Calculated properties

With r2SCAN ΔSCF on r2SCAN+rVV10 geometries, we obtain for a Cl atom (bonded to In, and to Hf of the surface; one of 2 alike) of intact adsorbed InCl3 on hydroxyl-covered monoclinic HfO2(-111) with OH densities of 2.3 nm⁻² (terminal) and 2.3 nm⁻² (bridging) (adsorbed at an areal density of 0.76/nm²) (remark: not checked against measurements) a Cl 2p3/2 core-level shift (CLS) from the line of Cl bound to In in gas-phase InCl3 of -2.17 eV, a Cl 2p3/2 CLS in the initial-state approximation, relative to Cl bonded to In in isolated InCl3 molecules of -0.93 eV and a core-hole screening part of the Cl 2p3/2 CLS relative to Cl bonded to In in an isolated InCl3 molecule of -1.24 eV.